First-principles data

Q: What does r2SCAN+U give for MnAlF₅ in C2/c?
A: The net magnetic moment μ is 0.00 μB/atom.

Q: What does DFT (r2SCAN) give for ZrCo₂CuB₂ in Cmmm?
A: The net magnetic moment μ is 0.18 μB/atom.

Q: What does DFT (PBE) give for Sc4Rh3Ge4 in C2/m?
A: The net magnetic moment μ is 0.00 μB/atom.

Q: What does r2SCAN+rVV10 give for Rb₂CaPbBr₆ in P4/m?
A: The net magnetic moment μ is 0.00 μB/atom.

Q: What does r2SCAN+U give for NaCoF₃ in Pnma?
A: The net magnetic moment μ is 0.00 μB/atom.

Task: estimate the DFT (r2SCAN) result for Fe₅Al in C2/m.
Answer: net magnetic moment μ 2.06 μB/atom

Q: What does DFT (r2SCAN) give for Na₂Cu₂ZnTe₃ in P6₃mc?
A: The net magnetic moment μ is 0.00 μB/atom.

Q: What does r2SCANh give for Ba2DyNbO6 in Fm-3m (remark: 4f moments left out)?
A: The net magnetic moment μ is 0.00 μB/atom.

Q: What does DFT (PBE) give for Ba₂MgMoO₆ in Fm-3m?
A: The net magnetic moment μ is 0.00 μB/atom.

Task: estimate the DFT (r2SCAN) result for Na₂S in I4₁/acd.
Answer: net magnetic moment μ 0.00 μB/atom

Task: estimate the LAK result for Cs4Ba3Mg10P10 in Immm.
Answer: net magnetic moment μ 0.00 μB/atom

Q: What does r2SCAN+U give for Ba₄YMn₃O₁₂ in R-3m (remark: the magnetic order is undecided)?
A: The net magnetic moment μ is 0.00 μB/atom.

Q: What does DFT (r2SCAN) give for Cu₄Rh₅O₁₀ in C2/m?
A: The net magnetic moment μ is 0.05 μB/atom.

Task: estimate the r2SCAN+rVV10 result for Rb₂Ni₃Se₄ in Fddd.
Answer: net magnetic moment μ 0.00 μB/atom

Task: estimate the DFT (r2SCAN) result for Sr₂FeOsO₆ in P2₁/c.
Answer: net magnetic moment μ 0.00 μB/atom

Task: estimate the DFT (PBE) result for rock salt TaC in Fm-3m.
Answer: net magnetic moment μ 0.00 μB/atom

Task: estimate the r2SCAN+U+rVV10 result for O1-CoO₂.
Answer: net magnetic moment μ 0.00 μB/atom

Q: What does r2SCAN+U give for epsilon-TiO?
A: The net magnetic moment μ is 0.00 μB/atom.

Q: What does r2SCANh give for Ba₂SiSe₄ in P2₁/m?
A: The net magnetic moment μ is 0.00 μB/atom.

Q: What does DFT (r2SCAN) give for TiTe in P63/mmc (remark: the magnetic order is undecided)?
A: The net magnetic moment μ is 0.00 μB/atom.

Task: estimate the DFT (r2SCAN) result for Cu2PdF6 in P21/c.
Answer: net magnetic moment μ 0.00 μB/atom

Task: estimate the DFT (r2SCAN) result for NaAuO₂ in Cmcm.
Answer: net magnetic moment μ 0.00 μB/atom

Q: What does DFT (PBEsol) give for Bi₂HgF₈ in C2/m?
A: The net magnetic moment μ is 0.00 μB/atom.

Q: What does DFT (r2SCAN) give for RbTiTe₂ in R3m (remark: the magnetic order is undecided)?
A: The net magnetic moment μ is 0.00 μB/atom.